{"compound": "HgS4Zn3", "space_group": "Amm2, #38", "system": "Ima2-ordered", "method": "HSE06", "density [g/cm³]": 5.095, "avg. NN distance rNN [Å]": 2.375, "cell length a [Å]": 3.913, "b lattice parameter [Å]": 7.856, "c lattice constant [Å]": 11.13}
{"compound": "Al4As5Ga", "space_group": "I-4, #82", "method": "HSE06", "theoretical energy band gap [eV]": 2.1}
{"compound": "Li7Au2", "space_group": "P-31m", "method": "LDA", "mean atomic volume [A^3/atom]": 16}
{"compound": "Ti2Br5I", "space_group": "Amm2", "method": "r2SCAN+D3(BJ)", "theoretical smallest direct gap [eV]": 0.465}